DFT (PBEsol) gives As_{Mn}^0 in tetragonal potassium manganese arsenide KMnAs in P4/nmm (relative to the pure elements, supercell of 24 atoms) a defect formation energy of 1.51 eV.

r2SCAN meta-GGA gives Al_{Ga}^0 in tetragonal aluminum gallium arsenide AlGa2As3 in I-4m2 (relative to the pure elements, supercell of 54 atoms) (remark: doubtful: it includes the strain energy of another functional's geometry) a defect formation energy of -0.36 eV.

DFT (PBEsol) predicts that Vac_{Hf}^0 (site 4 of 4) in monoclinic Hf2CN in P2/m (relative to the pure elements, supercell of 24 atoms) has a defect formation energy of 6.66 eV.

PET-OMat-S (machine-learned potential) gives Vac_{N}^0 (site 4 of 8) in monoclinic SnGe3Si2N8 in Pm (relative to the pure elements, supercell of 28 atoms) a defect formation energy of 1.36 eV.